DFT results

Compound & Symmetry & System & Functional & Remark & Surface energy [J/m2] & lab value \\
\hline
tetragonal TaRu$_5$Si$_4$(101) surface & P4/mmm & 11.4 Å thick film & MACE-MPA-0 (machine-learned potential) & - & 2.54 & - \\
tetragonal NbPd$_2$(110) surface & I4/mmm & 11.8 Å thick film & HSEsol & doubtful: it includes the strain energy of another functional's geometry & 2.09 & - \\
gamma-FeSi$_2$(110) surface & - & 3.8 Å thick film & PET-OMAD-S (machine-learned potential) & - & 1.73 & - \\
hexagonal Mg$_6$La$_2$Ge$_3$(10-10) surface & P-62m & 7.1 Å thick film & PET-OMAD-S (machine-learned potential) & - & 0.79 & - \\
hexagonal AgIn(10-10) surface & P6/mmm & 8.2 Å thick film & PET-OMat-S (machine-learned potential) & - & 0.42 & - \\
tetragonal PtPd$_2$Al(101) surface & I4/mcm & 8.9 Å thick film & hybrid DFT (HSE06) & doubtful: it includes the strain energy of another functional's geometry & 1.54 & - \\
rocksalt InAs(110) surface & - & 12.0 Å thick film & WC & doubtful: it includes the strain energy of another functional's geometry & 0.63 & InAs (F-43m): surface energy 0.43 J/m² (single crystal, (110) face, indentation) \\
Pt4Pd3Sb & I4/mmm & (100) surface, 6.0 Å film & PET-OMat-S (machine-learned potential) & - & 1.42 & - \\
PtCu8 & I4/mmm & (001) surface, 3.6 Å film & hybrid DFT (HSE06) & doubtful: it includes the strain energy of another functional's geometry & 1.47 & - \\
Mg4CuZn & I422 & (100) surface, 13.1 Å film & mBEEF & doubtful: it includes the strain energy of another functional's geometry & 1.01 & - \\
tetragonal SrCa$_2$Ga$_2$(100) surface & I4/mmm & 7.3 Å thick film & hybrid DFT (HSE06) & doubtful: it includes the strain energy of another functional's geometry & 0.55 & - \\
Au5In2Sb2 & P-3m1 & (11-20) surface, 6.1 Å film & DFT (r2SCAN) & doubtful: the cell's symmetry or starting geometry may have kept it from a lower structure & 0.64 & - \\
tetragonal Ti$_2$Si(100) surface & I4/mcm & 9.1 Å thick film & PET-MAD-S 1.6 (machine-learned potential) & - & 2.88 & - \\
tetragonal HfCu$_4$Zn$_4$(100) surface & I4/mmm & 12.6 Å thick film & DFT (r2SCAN) & - & 1.62 & - \\
tetragonal MgZr$_2$Ti(110) surface & P4/mmm & 4.3 Å thick film & hybrid DFT (HSE06) & doubtful: it includes the strain energy of another functional's geometry & 1.47 & - \\
triclinic FeCo$_4$Ni$_7$(001) surface & P-1 & 6.0 Å thick film & BEEF-vdW & doubtful: it includes the strain energy of another functional's geometry & 2.06 & - \\
tetragonal Mo$_5$Pt$_4$(110) surface & I4/mmm & 11.8 Å thick film & r2SCAN+SOC & doubtful: it includes the strain energy of another functional's geometry & 2.33 & - \\
orthorhombic MgOsO$_4$(010) surface & Cmmm & 13.0 Å thick film & DFT (r2SCAN) & - & 0.84 & - \\
tetragonal UPS(100) surface & P4/nmm & 7.4 Å thick film & PBEsol+D4 & doubtful: it includes the strain energy of another functional's geometry & 1.78 & - \\
HfMoSi4 & P4/mmm & (110) surface, 9.1 Å film & TM & - & 2.21 & - \\
CdZnS2 & Pmn21 & (110) surface, 13.7 Å film & MS-B86bl & doubtful: it includes the strain energy of another functional's geometry & 0.25 & - \\
monoclinic BiAlTe$_3$(110) surface & P2$_1$/m & 11.1 Å thick film & DFT-PBEsol & - & 0.24 & - \\
cubic Cs$_2$GeBr$_6$(110) surface & Fm-3m & 3.8 Å thick film & hybrid DFT (HSE06) & - & 0.10 & - \\
RhCo & I41/amd & (110) surface, 10.2 Å film & DFT (r2SCAN) & doubtful & 2.34 & - \\
hexagonal BaAgSi(11-20) surface & P6$_3$/mmc & 8.7 Å thick film & MS0 & doubtful: it includes the strain energy of another functional's geometry & 0.76 & - \\
Ta3Cr & P4/mmm & (110) surface, 8.9 Å film & DFT (r2SCAN) & - & 2.65 & - \\
rhombohedral La$_2$ZnCrO$_6$(11-20) surface & R-3 & 5.5 Å thick film & hybrid DFT (HSE06) & doubtful: it includes the strain energy of another functional's geometry & 0.75 & - \\
Ni3Fe & R-3m & (11-20) surface, 6.2 Å film & HSE12s & doubtful: it includes the strain energy of another functional's geometry & 1.14 & - \\
Ba2HgSb2 & Cmc21 & (100) surface, 9.7 Å film & GAM & doubtful: it includes the strain energy of another functional's geometry & 0.37 & - \\
monoclinic Rh$_2$Ga$_5$(001) surface & C2/c & 3.6 Å thick film & DFT (r2SCAN) & doubtful: it includes the strain energy of another functional's geometry & 1.21 & - \\
Ni6AuZn5 & P2/m & (001) surface, 18.7 Å film & BEEF-vdW & doubtful: it includes the strain energy of another functional's geometry & 1.45 & - \\
Pb3SnS2Se2 & P4/mmm & (110) surface, 8.9 Å film & DFT (LDA) & doubtful: it includes the strain energy of another functional's geometry & 0.44 & - \\